Computed values

With EAM (force field), we obtain for PtNi₇ (#187) a bulk modulus of 186 GPa.
Calculations on HfNiSiAs (#129) with MACE-MPA-0 (machine-learned potential) yield a bulk modulus of 136 GPa.
With HSE06 hybrid DFT, we obtain for CuGa₂Te₄ (#111) a bulk modulus of 35 GPa.
Calculations on Rn (P63/mmc) with rVV10 yield a bulk modulus of 7 GPa.
With SevenNet-0 (machine-learned potential), we obtain for Co₅PtCu (#107) a bulk modulus of 206 GPa.
With EAM (force field), we obtain for NiPtCu₃ (#44) a bulk modulus of 157 GPa.
With SevenNet-l3i5 (machine-learned potential), we obtain for BaSrCuP₂ (#36) a bulk modulus of 40 GPa.
With MACE-MPA-0 (machine-learned potential), we obtain for Pd₃Ni₄ (#71) a bulk modulus of 178 GPa.
With MACE-MPA-0+D3(BJ) (machine-learned potential), we obtain for MgGa₂Se₂S₂ (#5) (cell parameters taken from MgAl₂Se₂S₂) a bulk modulus of 51 GPa.
Calculations on TiAuAg (#107) with MACE-MPA-0 (machine-learned potential) (remark: doubtful: the cell is unstable against strain in DFT) yield a bulk modulus of 140 GPa.
With DFT (PBEsol), we obtain for Cu₅Ga (#65) a bulk modulus of 157 GPa.
Calculations on Hf3RhFe2Al3 (P-62m) with MACE-MPA-0 (machine-learned potential) yield a bulk modulus of 130 GPa.
With DFT (PBEsol), we obtain for Li₃AsSe₄ (#215) a bulk modulus of 27 GPa.
With r2SCAN meta-GGA, we obtain for Ga₂SSe₂ (#9) a bulk modulus of 35 GPa.
Calculations on Mg2La2Sb2O (I4/mmm) with MACE-MPA-0 (machine-learned potential) yield a bulk modulus of 60 GPa.
Calculations on RbKHgTe (F-43m) with optB88-vdW yield a bulk modulus of 19 GPa.
Calculations on TiTa₃C₃Si (#160) with MACE-MPA-0 (machine-learned potential) yield a bulk modulus of 208 GPa.
Calculations on CuAuSn₆ (#148) with r2SCAN meta-GGA yield a bulk modulus of 63 GPa.
Calculations on TiV₃Mn₈ (#115) with PET-OMat-S (machine-learned potential) yield a bulk modulus of 201 GPa.
Calculations on Ti₂PtS₆ (#164) with r2SCAN+D3(BJ) yield a bulk modulus of 46 GPa.
Calculations on AsSeF (P21) with r2SCAN+D3(BJ) yield a bulk modulus of 17 GPa.
Calculations on Nb₄Zn₃ (#191) (cell parameters taken from Nb₄Al₃) with DFT (PBEsol) yield a bulk modulus of 140 GPa.
Calculations on CoCuP (F-43m) with PET-OMat-S (machine-learned potential) yield a bulk modulus of 162 GPa.
Calculations on Zr₄PdPtNi₂Si₄ (#6) with MACE-MPA-0 (machine-learned potential) yield a bulk modulus of 157 GPa.
With PET-MAD-S 1.6 (machine-learned potential), we obtain for LaCu₅ (#216) a bulk modulus of 89 GPa.
Calculations on Mo₃Zn (#223) with r2SCAN meta-GGA yield a bulk modulus of 239 GPa.
With HSE06 hybrid DFT, we obtain for TaVW₆ (#65) a bulk modulus of 300 GPa.
With DFT (PBEsol), we obtain for Ti₂FeIrCo₂Al₂ (#115) a bulk modulus of 213 GPa.
With DFT (PBEsol), we obtain for Nb₁₁Ta (#65) a bulk modulus of 184 GPa.
Calculations on Li₇In (#2) with DFT-LDA yield a bulk modulus of 23 GPa.
Calculations on PtNi₃Al₄ (#229) with r2SCAN meta-GGA yield a bulk modulus of 183 GPa.
With EAM (force field), we obtain for FePd₃Au (#63) a bulk modulus of 187 GPa.